DFT results

Within GGA-PBEsol, titanium-doped ZrO2, antipolar orthorhombic phase (Pbca), dopant concentration 9.38% of cation sites (zero stress, one Zr29Ti3O64 special quasirandom structure (SQS)) (remark: not checked against measurements) is found to have a pseudocubic lattice parameter, shortest axis of 4.990 Å, an intermediate pseudocubic lattice constant of 5.048 Å and a long-axis lattice parameter of the pseudocubic cell of 5.222 Å.
centrosymmetric orthorhombic (Pbcn) HfO2 with Si dopants on 3.12% of the metal sites (zero stress, one Hf31SiO64 special quasirandom structure (SQS)) was studied in DFT-LDA (remark: not checked against measurements), where its pseudocubic lattice parameter, shortest axis equals 4.869 Å, its intermediate pseudocubic lattice constant equals 5.117 Å and its long-axis lattice parameter of the pseudocubic cell equals 5.604 Å.
Within r2SCAN meta-GGA, antipolar orthorhombic (Pbca) HfO2 (clamped to the polar phase's (011) plane at +3% biaxial strain, in its own lowest orientation) (remark: not checked against measurements) is found to have a pseudocubic lattice parameter, shortest axis of 5.014 Å, an intermediate pseudocubic lattice constant of 5.091 Å and a long-axis lattice parameter of the pseudocubic cell of 5.404 Å.
antipolar orthorhombic Hf0.5Zr0.5O2 (Pbca) with 6.25 cat.% Al, 6.25 cat.% Y and charge-compensating oxygen vacancies (3.12% of O sites) (zero stress, one Hf14Zr14Al2Y2O62 special quasirandom structure (SQS)) was studied in r2SCAN+rVV10 (remark: not checked against measurements), where its pseudocubic lattice parameter, shortest axis equals 5.032 Å, its intermediate pseudocubic lattice constant equals 5.065 Å and its long-axis lattice parameter of the pseudocubic cell equals 5.212 Å.